Computed values

[OFR2] Nb3VRh4In2 (Amm2, no. 38): calculated E_g = 0.00 eV
[rVV10] PtTeSe4 (C2/m), sheet, 1 layer: cleavage energy = 0.46 J m-2
[PET-MAD-S 1.6 (machine-learned potential)] KHBr2 (I4/mcm, no. 140): Voigt–Reuss–Hill shear modulus = 7.96 GPa, Young's modulus E in the Hill approximation = 20.00 GPa, C11 = 28.82 GPa, C12 = 13.00 GPa, C13 = 7.18 GPa, C33 = 16.96 GPa
[HSE06+D3(BJ)] γ-GaSe, substitutional Li on the Se site (Li(Se)) (site 2 of 2), 1 out of 14 (remark: doubtful): total magnetization of the cell = 0.500 μ_B, maximum atom-resolved spin moment = 0.048 μ_B
[MEAM (force field)] FeMnCo2Ni8 (P-31m, no. 162): Voigt–Reuss–Hill shear modulus = 83.86 GPa, Young's modulus E in the Hill approximation = 219.2 GPa, C11 = 307.6 GPa, C12 = 140.6 GPa, C13 = 115.9 GPa, C33 = 339.7 GPa
[WC] InAl5As5Sb (Cm, no. 8): calculated max. energy gap near E_F = 0.784 eV, calculated E_gap (HOMO-LUMO) = 0.784 eV
[DFT-PBEsol] SrRu2P2 (I4/mmm), neutral B interstitial, 25-atom cell, from the pure elements: formation enthalpy = 1.49 eV
[MACE-MPA-0 (machine-learned potential)] CoPtNi2Si5 (11-20) surface (P3m1, no. 156), 5.6 Å thick: surface energy σ = 1.42 J m-2
[SCAN+rVV10] Cu2AlS3 (Cc, no. 9): average DOS within approximately ±0.4 eV of the Fermi level = 0.506 states/eV per atom
[DFT-PBEsol] EuCd2Sb2 (0001) surface (P-3m1, no. 164), 7.4 Å thick: mean distance to the closest neighbouring atom = 2.861 Å, film thickness measured between the outermost atomic centers = 4.732 Å, smallest interatomic separation = 2.747 Å
[GAM] clinopyroxene CoGeO3 (001) surface, 9.9 Å thick: maximum atom-resolved spin moment = 2.616 μ_B
[MACE-MPA-0 (machine-learned potential)] Ta4Mn (I4/m) (remark: without LO-TO splitting): highest Γ-point phonon frequency = 196 1/cm
[DFT-r2SCAN] FrCsTeCl6 (F-43m, no. 216): average electron effective mass = 0.69 m_0
[DFT-HSE06] Ca2MoO5 (100) surface (C2, no. 5), 12.9 Å thick: calculated E_g = 4.19 eV
[HSE03] HfSbTe4 (C2/m, no. 12), 2D sheet, 2-layer-thick film: average DOS within approximately ±0.2 eV of the Fermi level = 0.337 states/eV per atom
[DFT-HSE06] Ti2GaC (R3m, no. 160), substitutional B on the C site (B(C)), 1 out of 7: average DOS within approximately ±0.4 eV of the Fermi level = 0.284 states/eV per atom